zinc-blende ZnS [F-43m, #216], B interstitial defect, best-case growth conditions for incorporation, μ_B = -0.04 eV with the elemental standard state as zero / r2SCAN with HSE06 band edges (remark: a lower state may be missing; not checked against measurements) / formation energy (charge +2, Fermi level at VBM): 1.53 eV / formation energy (charge +1, Fermi level at VBM): 2.47 eV / formation energy (charge 0, Fermi level at VBM): 4.59 eV / formation energy (charge -1, Fermi level at VBM): 7.43 eV / defect formation energy at mid-gap: 4.16 eV
the reaction Hf(NH2)Cp2Cl2* → HfCp2Cl2* + NH2* on Hf/N-terminated HfN(100) / RPBE//rev-vdW-DF2 (remark: this method puts whole depositions too far uphill; an adsorbate's ring lies on the surface, and has nearly left its metal) / ΔE_rxn (species adsorbed separately): -0.19 eV
amorphous In-Zn oxide (In:Zn = 1:3), Zn atom (bonded to 3 O; to 4 O without the defect; 2.26 Å from the defect) at an O vacancy holding one H (charge -1; as H on metal; the missing O was bonded to 1 In and 3 Zn; nearest metals Zn at 1.5 Å, Zn at 1.9 Å, In at 2.2 Å, Zn at 2.7 Å and Zn at 2.9 Å) / HSE06 on r2SCAN geometries (remark: such values missed their lab check; a learned potential made the glass; it may ionize in a larger cell; metals trap two of the electrons, and in HSE06 such forms are almost never as stable as charge +1) / ⁶⁷Zn quadrupolar coupling constant C_Q: 45.9 MHz
polar orthorhombic (Pca21) Hf0.5Zr0.5O2 with Ba on 3.12% of the cation sites and compensating vacancies on 1.56% of the O sites, clamped to the polar phase's (111) plane at -1% biaxial strain, in its own lowest orientation, one quasi-random Zr16Hf15BaO63 cell / GGA-PBEsol (remark: not checked against measurements) / shortest pseudocubic lattice parameter: 5.021 Å / intermediate pseudocubic lattice parameter: 5.063 Å / max(a_pc, b_pc, c_pc): 5.238 Å